Calculated properties

When cubic HfNiZnAl (F-43m, cubic) is calculated with r²SCAN, the absorption of a small sphere in water (400 to 700 nm) is 13 μm²/μm³ and the absorption of a small sphere in water (700 to 1350 nm) is 5.3 μm²/μm³.
When hexagonal Hf3Zr3NiSn2 (P-62m, hexagonal) is calculated with r²SCAN, the absorption of a small sphere in water (400 to 700 nm) is 16 μm²/μm³ and the absorption of a small sphere in water (700 to 1350 nm) is 5.2 μm²/μm³.
We ran r²SCAN on cubic Zn4InGa (F-43m, cubic) and found that its absorption of a small sphere in water (400 to 700 nm) is 2.7 μm²/μm³ and its absorption of a small sphere in water (700 to 1350 nm) is 0.59 μm²/μm³.
When orthorhombic La3CuAu2 (Cmmm, orthorhombic) is calculated with r²SCAN, the absorption of a small sphere in water (400 to 700 nm) is 28 μm²/μm³ and the absorption of a small sphere in water (700 to 1350 nm) is 7.5 μm²/μm³.
We ran r²SCAN on tetragonal BiHfGe2O8 (I-4m2, tetragonal) and found that its absorption of a small sphere in water (400 to 700 nm) is 8.2 μm²/μm³ and its absorption of a small sphere in water (700 to 1350 nm) is 14 μm²/μm³.
When orthorhombic ScPd8Te2 (Immm, orthorhombic) is calculated with r²SCAN, the absorption of a small sphere in water (400 to 700 nm) is 15 μm²/μm³ and the absorption of a small sphere in water (700 to 1350 nm) is 5.6 μm²/μm³.
When cubic LaMgAuGa (F-43m, cubic) is calculated with r²SCAN, the absorption of a small sphere in water (400 to 700 nm) is 20 μm²/μm³ and the absorption of a small sphere in water (700 to 1350 nm) is 3.7 μm²/μm³.
When cubic Ca3Ir4Ge4 (I-43m, cubic) is calculated with r²SCAN, the absorption of a small sphere in water (400 to 700 nm) is 17 μm²/μm³ and the absorption of a small sphere in water (700 to 1350 nm) is 8.1 μm²/μm³.